First-principles data

[PET-MAD-S 1.6 (machine-learned potential)] GeSb2SeTe3 (R3m): volume per atom = 28.5 Å³/atom
[PBE+D3(BJ)] ordered AlSe0.75S0.25 (Pm): volume per atom = 23.8 Å³/atom
[GGA-PBE] hafnium zirconium titanium oxide HfZr2Ti2O10 (R-3m): volume per atom = 10.4 Å³/atom
[GGA-PBEsol] intermetallic AuPd4 (R-3m): volume per atom = 15.0 Å³/atom